First-principles data

Formula; Case; Method; Remark; Result
clean Si(001)-(2×1) modelled with a four-dimer supercell; neutral Sn atom on Si's site, cell cross-section 1.18 nm² parallel to the surface; r2SCAN+rVV10; this method missed its lab check; "segregation energy from the ninth to the top atomic layer, negative if favourable -0.98 eV; segregation energy to the 2nd atomic layer from the 9th (negative = energetically favored) -0.29 eV; ΔE_seg (L9 → L3, trough site between dimer rows), <0 favourable -0.33 eV; E_seg(9→3), site below a dimer row, negative = favourable -0.13 eV; ΔE(9→4) between dimer rows, negative when favorable -0.23 eV; segregation energy from the ninth to the fourth atomic layer (under a dimer row), negative if favourable 0.14 eV"
H-covered Si(001)-2×1, strained by +3.0% in its plane; neutral Ge atom on Si's site, 2.51 nm² cell; RPBE//r2SCAN+rVV10; r2SCAN+rVV10 missed its lab check; "segregation energy from the ninth to the top atomic layer, negative if favourable 0.09 eV; segregation energy to the 2nd atomic layer from the 9th (negative = energetically favored) -0.02 eV; ΔE_seg (L9 → L3, trough site between dimer rows), <0 favourable -0.06 eV; E_seg(9→3), site below a dimer row, negative = favourable 0.05 eV; ΔE(9→4) between dimer rows, negative when favorable -0.05 eV; segregation energy from the ninth to the fourth atomic layer (under a dimer row), negative if favourable 0.04 eV"
clean GaAs(001)-c(4×4)α surface; neutral In atom on Ga's site, cell cross-section 1.28 nm² parallel to the surface; rev-vdW-DF2//r2SCAN+rVV10; r2SCAN+rVV10 missed its lab check; "segregation energy from the ninth to the top atomic layer, negative if favourable -0.21 eV; segregation energy from the ninth atomic layer to the third atomic layer (negative if favourable) -0.16 eV; segregation energy from the ninth atomic layer to the fifth atomic layer (negative if favourable) 0.00 eV; segregation energy from the ninth atomic layer to the seventh atomic layer (negative if favourable) -0.02 eV"
Cl-covered Si(001)-2×1; neutral Al atom on Si's site, cell cross-section 2.36 nm² parallel to the surface; rev-vdW-DF2//r2SCAN+rVV10; r2SCAN+rVV10 missed its lab check; "segregation energy from the ninth to the top atomic layer, negative if favourable -0.72 eV; segregation energy to the 2nd atomic layer from the 9th (negative = energetically favored) 0.00 eV; ΔE_seg (L9 → L3, trough site between dimer rows), <0 favourable -0.21 eV; E_seg(9→3), site below a dimer row, negative = favourable 0.11 eV; ΔE(9→4) between dimer rows, negative when favorable -0.14 eV; segregation energy from the ninth to the fourth atomic layer (under a dimer row), negative if favourable 0.09 eV"
Cl-covered Si(001)-2×1; neutral Pb atom on Si's site, cell cross-section 2.36 nm² parallel to the surface; HSE06-D3(BJ)//r2SCAN+rVV10; r2SCAN+rVV10 missed its lab check; "segregation energy from the ninth to the top atomic layer, negative if favourable 0.05 eV; segregation energy to the 2nd atomic layer from the 9th (negative = energetically favored) -0.16 eV; ΔE_seg (L9 → L3, trough site between dimer rows), <0 favourable -0.25 eV; E_seg(9→3), site below a dimer row, negative = favourable 0.07 eV; ΔE(9→4) between dimer rows, negative when favorable -0.23 eV; segregation energy from the ninth to the fourth atomic layer (under a dimer row), negative if favourable 0.17 eV"
clean GaAs(001)-c(4×4)α; neutral Si atom on Ga's site, 1.28 nm² cell; HSE06-D3(BJ)//r2SCAN+rVV10; "r2SCAN+rVV10 missed its lab check; the reference has a trapped carrier, so it depends on that one's depth"; "segregation energy from the ninth to the top atomic layer, negative if favourable -0.51 eV; segregation energy from the ninth atomic layer to the third atomic layer (negative if favourable) -0.79 eV; segregation energy from the ninth atomic layer to the fifth atomic layer (negative if favourable) -0.36 eV; segregation energy from the ninth atomic layer to the seventh atomic layer (negative if favourable) -0.20 eV"
clean Ge(001)-(2×1); neutral In atom on Ge's site, cell cross-section 1.28 nm² parallel to the surface; RPBE//r2SCAN+rVV10; r2SCAN+rVV10 missed its lab check; "segregation energy from the ninth to the top atomic layer, negative if favourable -0.96 eV; segregation energy to the 2nd atomic layer from the 9th (negative = energetically favored) -0.34 eV; ΔE_seg (L9 → L3, trough site between dimer rows), <0 favourable -0.37 eV; ΔE(9→4) between dimer rows, negative when favorable -0.20 eV; segregation energy from the ninth to the fourth atomic layer (under a dimer row), negative if favourable -0.06 eV; ΔE_seg (L9 → L6), <0 favourable -0.05 eV"
Cl-covered Si(001)-2×1; neutral Ga atom on Si's site, 2.36 nm² cell; RPBE//r2SCAN+rVV10; r2SCAN+rVV10 missed its lab check; "segregation energy from the ninth to the top atomic layer, negative if favourable -0.19 eV; segregation energy to the 2nd atomic layer from the 9th (negative = energetically favored) -0.05 eV; ΔE_seg (L9 → L3, trough site between dimer rows), <0 favourable -0.20 eV; E_seg(9→3), site below a dimer row, negative = favourable 0.07 eV; ΔE(9→4) between dimer rows, negative when favorable -0.11 eV; segregation energy from the ninth to the fourth atomic layer (under a dimer row), negative if favourable 0.08 eV"
H-terminated Si(001)-(2×1) under +3.0% biaxial strain; neutral As atom on Si's site, cell cross-section 2.51 nm² parallel to the surface; RPBE//r2SCAN+rVV10; r2SCAN+rVV10 missed its lab check; "segregation energy from the ninth to the top atomic layer, negative if favourable 0.22 eV; segregation energy to the 2nd atomic layer from the 9th (negative = energetically favored) -0.07 eV; ΔE_seg (L9 → L3, trough site between dimer rows), <0 favourable 0.07 eV; E_seg(9→3), site below a dimer row, negative = favourable -0.11 eV; ΔE(9→4) between dimer rows, negative when favorable 0.06 eV; segregation energy from the ninth to the fourth atomic layer (under a dimer row), negative if favourable -0.04 eV"
Cl-covered Ge(001)-2×1; neutral As atom on Ge's site, cell cross-section 1.28 nm² parallel to the surface; HSE06-D3(BJ)//r2SCAN+rVV10; "r2SCAN+rVV10 missed its lab check; its electronic state is in doubt"; "segregation energy from the ninth to the top atomic layer, negative if favourable 0.39 eV; segregation energy to the 2nd atomic layer from the 9th (negative = energetically favored) -0.19 eV; ΔE_seg (L9 → L3, trough site between dimer rows), <0 favourable 0.01 eV; E_seg(9→3), site below a dimer row, negative = favourable -0.14 eV; ΔE(9→4) between dimer rows, negative when favorable -0.01 eV; segregation energy from the ninth to the fourth atomic layer (under a dimer row), negative if favourable -0.09 eV"
Cl-covered Si(001)-2×1; neutral C atom on Si's site, cell cross-section 2.36 nm² parallel to the surface; RPBE//r2SCAN+rVV10; r2SCAN+rVV10 missed its lab check; "segregation energy from the ninth to the top atomic layer, negative if favourable 0.75 eV; segregation energy to the 2nd atomic layer from the 9th (negative = energetically favored) -0.46 eV; ΔE_seg (L9 → L3, trough site between dimer rows), <0 favourable 0.37 eV; E_seg(9→3), site below a dimer row, negative = favourable -0.42 eV; ΔE(9→4) between dimer rows, negative when favorable 0.25 eV; segregation energy from the ninth to the fourth atomic layer (under a dimer row), negative if favourable -0.37 eV"
H-covered Ge(001)-2×1; neutral Ga atom on Ge's site, 1.28 nm² cell; r2SCAN+rVV10; this method missed its lab check; "segregation energy from the ninth to the top atomic layer, negative if favourable 0.23 eV; segregation energy to the 2nd atomic layer from the 9th (negative = energetically favored) 0.15 eV; ΔE_seg (L9 → L3, trough site between dimer rows), <0 favourable -0.10 eV; E_seg(9→3), site below a dimer row, negative = favourable 0.29 eV; ΔE(9→4) between dimer rows, negative when favorable -0.02 eV; segregation energy from the ninth to the fourth atomic layer (under a dimer row), negative if favourable 0.18 eV"
adsorbate-free Ge(001)-(2×1) strained biaxially by −3.0% in the surface plane; neutral C atom on Ge's site, cell cross-section 1.20 nm² parallel to the surface; rev-vdW-DF2//r2SCAN+rVV10; r2SCAN+rVV10 missed its lab check; "segregation energy from the ninth to the top atomic layer, negative if favourable 0.00 eV; ΔE_seg (L9 → L3, trough site between dimer rows), <0 favourable 0.13 eV; E_seg(9→3), site below a dimer row, negative = favourable -0.60 eV; ΔE(9→4) between dimer rows, negative when favorable 0.13 eV; segregation energy from the ninth to the fourth atomic layer (under a dimer row), negative if favourable -0.45 eV; ΔE_seg (L9 → L6), <0 favourable -0.10 eV"
clean Ge(001)-(2×1); neutral P atom on Ge's site, cell cross-section 1.28 nm² parallel to the surface; rev-vdW-DF2//r2SCAN+rVV10; r2SCAN+rVV10 missed its lab check; "segregation energy from the ninth to the top atomic layer, negative if favourable -0.58 eV; segregation energy to the 2nd atomic layer from the 9th (negative = energetically favored) -0.48 eV; ΔE_seg (L9 → L3, trough site between dimer rows), <0 favourable -0.11 eV; E_seg(9→3), site below a dimer row, negative = favourable -0.55 eV; ΔE(9→4) between dimer rows, negative when favorable -0.12 eV; segregation energy from the ninth to the fourth atomic layer (under a dimer row), negative if favourable -0.44 eV"
Cl-covered Si(001)-2×1; neutral Sb atom on Si's site, cell cross-section 2.36 nm² parallel to the surface; RPBE//r2SCAN+rVV10; r2SCAN+rVV10 missed its lab check; "segregation energy from the ninth to the top atomic layer, negative if favourable 0.16 eV; segregation energy to the 2nd atomic layer from the 9th (negative = energetically favored) -0.03 eV; ΔE_seg (L9 → L3, trough site between dimer rows), <0 favourable -0.04 eV; E_seg(9→3), site below a dimer row, negative = favourable 0.08 eV; ΔE(9→4) between dimer rows, negative when favorable -0.09 eV; segregation energy from the ninth to the fourth atomic layer (under a dimer row), negative if favourable 0.09 eV"
adsorbate-free Ge(001)-(2×1) strained biaxially by −3.0% in the surface plane; neutral B atom on Ge's site, cell cross-section 1.20 nm² parallel to the surface; RPBE//r2SCAN+rVV10; r2SCAN+rVV10 missed its lab check; "segregation energy from the ninth to the top atomic layer, negative if favourable 0.65 eV; segregation energy to the 2nd atomic layer from the 9th (negative = energetically favored) 0.25 eV; ΔE_seg (L9 → L3, trough site between dimer rows), <0 favourable 0.22 eV; E_seg(9→3), site below a dimer row, negative = favourable 0.02 eV; ΔE(9→4) between dimer rows, negative when favorable 0.17 eV; segregation energy from the ninth to the fourth atomic layer (under a dimer row), negative if favourable -0.17 eV"